ZrB$_2$ (P6/mmm, hexagonal), Nb solute, rich limits set by the pure elements or spontaneous vacancies, ignoring other compounds
functional: optB86b-vdW on r2SCAN geometries
remark: not checked against measurements; may not be converged with the cell's size; this route is in doubt
Zr-rich equilibrium activation enthalpy of interstitial diffusion, with its most stable site as the zero of energy: 13.54 eV
B-rich equilibrium activation enthalpy of interstitial diffusion, with its most stable site as the zero of energy: 16.70 eV